Computed values

Calculations on Ca2NbO3 (space group C2/m) with r²SCAN yield a Voigt–Reuss–Hill shear modulus of 79.28 GPa, a VRH Young's modulus of 204.4 GPa, a highest Γ-point phonon frequency of the simulation cell of 523.2 cm-1, a Poisson's ratio (Voigt–Reuss–Hill average) of 0.289, a longitudinal wave velocity of the polycrystalline aggregate of 7.348 km s⁻¹ and a transverse elastic wave velocity in the polycrystal of 4.001 km s⁻¹.

With SCAN+rVV10, we obtain for PtS (space group P42/mmc) (ε_biax = -2.4% in the (110) plane, all other strains zero) a theoretical band gap Eg of 0.93 eV. Experiment gives unstrained PtS (tetragonal, B17, P42/mmc) an optical gap of 0.8 eV (polycrystal).

Calculations on Hg3Se2Te2Zn (space group Amm2) with OFR2 yield a ΔEf of -0.27 eV/atom.

With r2SCAN+D4, we obtain for Ga2O5SrZn (space group C2) a theoretical band gap Eg of 2.38 eV.